DFT results

## K2NiBr5 in I4mm, neutral interstitial hydrogen atom (H_i), 32-atom cell
PBEsol results
greatest distance moved by any host atom: 0.311 Å

## RuFeIr3(100) slab in C2/m, 9.7 Å film
PBEsol results
electronic DOS in a window of about ±0.2 eV centered on the Fermi energy: 1.170 states/eV per atom
spin polarisation in the vicinity of the Fermi level: -1.18 %
maximum site-projected spin moment: 2.550 μ_B

## CaLa2Ag6 in P6/mmm
rMS-RPBEl results
electronic DOS in a window of about ±0.4 eV centered on the Fermi energy: 0.646 states/eV per atom

## TaMo2Si6(100) slab in C2/m, 11.8 Å film
r2SCAN results
mean NN distance: 2.514 Å
separation of the film's two opposite outermost atomic planes: 11.40 Å
shortest nearest-neighbor distance: 2.313 Å